Relaxed structures from a DFT study of these cases:
- Nb in place of one Mo atom 1.2 Å below the Si-terminated hexagonal MoSi2(10-11) surface
- Nb in place of one Mo atom 1.7 Å below the Si-terminated hexagonal MoSi2(10-11) surface
- Nb in place of one Mo atom 2.4 Å below the Si-terminated hexagonal MoSi2(10-11) surface
- Nb in place of one Mo atom 4.6 Å below the Si-terminated hexagonal MoSi2(10-11) surface

They can include metastable forms, forms that only their symmetry keeps from distorting, and reference structures, such as a clean host or a free molecule. Many lattices were held, and may come from another functional. Learned potentials proposed many of the starting structures, and made any amorphous part.

A slab (17 Mo, 1 Nb and 40 Si atoms), relaxed in rev-vdW-DF2 with the first 18 atoms held:
58
Lattice="8.0505 0 0 -2.6412 8.8361 0 0 0 23.8" pbc="T T F"
Si 4.406 2.539 5.5
Si 6.859 3.272 5.518
Si 3.085 6.957 5.5
Si 5.538 7.69 5.518
Si 1.932 0.578 6.096
Si 0.611 4.996 6.096
Mo 4.406 0.114 6.648
Si 6.879 0.835 6.639
Mo 3.085 4.532 6.648
Si 5.559 5.253 6.639
Mo 0.622 2.592 7.217
Mo -0.699 7.01 7.217
Si 3.085 2.107 7.795
Mo 5.548 2.862 7.786
Si 1.764 6.525 7.795
Mo 4.228 7.28 7.786
Si 0.632 0.189 8.338
Si -0.689 4.607 8.338
Si 5.5 0.479 8.895
Si 1.747 4.173 8.873
Si 4.178 4.896 8.893
Si 0.428 8.592 8.872
Si 7.311 2.183 9.501
Si 5.99 6.602 9.498
Si 2.885 6.86 10.049
Mo 1.728 1.719 10.07
Si 4.201 2.442 10.052
Mo 0.41 6.138 10.071
Mo 5.979 4.209 10.605
Mo 4.66 8.627 10.609
Mo 4.183 0.048 11.193
Si 0.399 3.705 11.219
Mo 2.861 4.46 11.188
Si -0.921 8.127 11.213
Si 5.963 1.779 11.736
Si 4.645 6.191 11.739
Si 0.347 1.343 12.346
Si -0.969 5.766 12.315
Si 2.795 2.103 12.399
Si 1.493 6.507 12.388
Si 4.602 3.821 13.02
Si 3.275 8.236 13.012
Mo 7.052 3.308 13.379
Mo -2.313 7.737 13.373
Si 1.488 4.056 13.547
Si 0.154 8.46 13.535
Mo 4.6 1.368 14.08
Mo 3.318 5.792 14.059
Mo 0.108 6.056 14.535
Nb 1.413 1.632 14.673
Si 7.015 0.898 14.775
Si 5.78 5.359 14.764
Si 3.266 3.405 15.203
Si 1.922 7.767 15.175
Si 5.82 3.021 15.724
Si 4.527 7.451 15.741
Si 0.113 3.713 15.759
Si -1.169 7.934 15.788

A slab (17 Mo, 1 Nb and 40 Si atoms), relaxed in rev-vdW-DF2 with the first 18 atoms held:
58
Lattice="8.0505 0 0 -2.6412 8.8361 0 0 0 23.8" pbc="T T F"
Si 4.406 2.539 5.5
Si 6.859 3.272 5.518
Si 3.085 6.957 5.5
Si 5.538 7.69 5.518
Si 1.932 0.578 6.096
Si 0.611 4.996 6.096
Mo 4.406 0.114 6.648
Si 6.879 0.835 6.639
Mo 3.085 4.532 6.648
Si 5.559 5.253 6.639
Mo 0.622 2.592 7.217
Mo -0.699 7.01 7.217
Si 3.085 2.107 7.795
Mo 5.548 2.862 7.786
Si 1.764 6.525 7.795
Mo 4.228 7.28 7.786
Si 0.632 0.189 8.338
Si -0.689 4.607 8.338
Si 5.498 0.478 8.893
Si 1.75 4.172 8.878
Si 4.178 4.898 8.895
Si 0.427 8.593 8.869
Si 7.311 2.182 9.498
Si 5.989 6.598 9.498
Mo 1.733 1.723 10.072
Si 4.206 2.443 10.05
Mo 0.411 6.135 10.072
Si 2.884 6.861 10.051
Mo 5.981 4.207 10.603
Mo 4.661 8.626 10.609
Mo 4.177 0.046 11.185
Si 0.404 3.708 11.215
Mo 2.869 4.476 11.209
Si -0.922 8.122 11.209
Si 5.96 1.775 11.735
Si 4.654 6.194 11.738
Si 0.345 1.346 12.321
Si -0.969 5.76 12.324
Si 2.805 2.099 12.39
Si 1.496 6.513 12.386
Si 3.276 8.236 13.025
Si 4.6 3.821 13.054
Mo 7.056 3.307 13.37
Mo 5.736 7.724 13.381
Si 1.463 4.044 13.549
Si 0.151 8.48 13.506
Mo 4.62 1.363 14.055
Nb 3.294 5.796 14.204
Mo 1.417 1.632 14.537
Mo 0.113 6.069 14.543
Si 7.082 0.901 14.787
Si 5.808 5.366 14.78
Si 3.231 3.285 15.209
Si 1.871 7.85 15.177
Si 5.826 2.991 15.729
Si 0.128 3.626 15.743
Si -1.137 8.059 15.739
Si 4.576 7.522 15.794

A slab (17 Mo, 1 Nb and 40 Si atoms), relaxed in rev-vdW-DF2 with the first 18 atoms held:
58
Lattice="8.0505 0 0 -2.6412 8.8361 0 0 0 23.8" pbc="T T F"
Si 4.406 2.539 5.5
Si 6.859 3.272 5.518
Si 3.085 6.957 5.5
Si 5.538 7.69 5.518
Si 1.932 0.578 6.096
Si 0.611 4.996 6.096
Mo 4.406 0.114 6.648
Si 6.879 0.835 6.639
Mo 3.085 4.532 6.648
Si 5.559 5.253 6.639
Mo 0.622 2.592 7.217
Mo -0.699 7.01 7.217
Si 3.085 2.107 7.795
Mo 5.548 2.862 7.786
Si 1.764 6.525 7.795
Mo 4.228 7.28 7.786
Si 0.632 0.189 8.338
Si -0.689 4.607 8.338
Si 5.498 0.48 8.892
Si 1.745 4.173 8.875
Si 4.182 4.894 8.894
Si 0.427 8.592 8.873
Si 7.308 2.183 9.504
Si 5.984 6.601 9.504
Si 2.88 6.858 10.05
Mo 1.729 1.716 10.069
Si 4.201 2.444 10.055
Mo 0.405 6.138 10.069
Mo 5.983 4.21 10.632
Mo 4.652 8.619 10.597
Mo 4.181 0.044 11.194
Si 0.41 3.699 11.226
Mo 2.867 4.465 11.189
Si -0.928 8.134 11.211
Si 5.958 1.761 11.741
Si 4.632 6.2 11.746
Si 0.343 1.339 12.325
Si -0.98 5.799 12.317
Si 2.802 2.092 12.394
Si 1.486 6.518 12.392
Si 4.56 3.836 13.037
Si 3.278 8.248 13.037
Nb 7.04 3.31 13.431
Mo 5.732 7.74 13.376
Si 1.483 4.066 13.546
Si 0.144 8.481 13.527
Mo 4.607 1.377 14.081
Mo 3.27 5.808 14.089
Mo 0.088 6.06 14.537
Mo 1.413 1.643 14.552
Si 7.071 0.917 14.837
Si 5.736 5.34 14.8
Si 3.228 3.344 15.195
Si 1.889 7.784 15.172
Si 4.517 7.483 15.749
Si -1.18 8.029 15.745
Si 5.806 3.089 15.831
Si 0.151 3.625 15.828

A slab (17 Mo, 1 Nb and 40 Si atoms), relaxed in rev-vdW-DF2 with the first 18 atoms held:
58
Lattice="8.0505 0 0 -2.6412 8.8361 0 0 0 23.8" pbc="T T F"
Si 4.406 2.539 5.5
Si 6.859 3.272 5.518
Si 3.085 6.957 5.5
Si 5.538 7.69 5.518
Si 1.932 0.578 6.096
Si 0.611 4.996 6.096
Mo 4.406 0.114 6.648
Si 6.879 0.835 6.639
Mo 3.085 4.532 6.648
Si 5.559 5.253 6.639
Mo 0.622 2.592 7.217
Mo -0.699 7.01 7.217
Si 3.085 2.107 7.795
Mo 5.548 2.862 7.786
Si 1.764 6.525 7.795
Mo 4.228 7.28 7.786
Si 0.632 0.189 8.338
Si -0.689 4.607 8.338
Si 5.497 0.471 8.896
Si 1.745 4.17 8.859
Si 4.166 4.901 8.89
Si 0.425 8.594 8.873
Si 7.307 2.178 9.503
Si 5.985 6.601 9.504
Si 4.213 2.417 10.045
Mo 1.734 1.722 10.083
Mo 0.405 6.129 10.091
Si 2.887 6.868 10.05
Mo 5.957 4.2 10.615
Mo 4.66 8.635 10.612
Mo 4.163 0.035 11.198
Si 0.359 3.691 11.236
Nb 2.841 4.454 11.209
Si -0.933 8.113 11.232
Si 4.634 6.208 11.745
Si 5.949 1.762 11.754
Si 0.334 1.34 12.346
Si -0.995 5.75 12.348
Si 2.798 2.074 12.425
Si 1.46 6.519 12.416
Si 3.261 8.232 13.044
Si 4.584 3.796 13.058
Mo 7.022 3.297 13.398
Mo 5.716 7.723 13.391
Si 1.449 4.037 13.551
Si 0.137 8.464 13.559
Mo 4.604 1.346 14.11
Mo 3.275 5.772 14.085
Mo 1.405 1.627 14.572
Mo 0.088 6.05 14.566
Si 7.067 0.914 14.807
Si 5.74 5.334 14.802
Si 3.214 3.339 15.199
Si 1.899 7.759 15.198
Si 5.811 3.05 15.772
Si 0.119 3.606 15.764
Si 4.485 7.453 15.757
Si -1.209 8.016 15.77
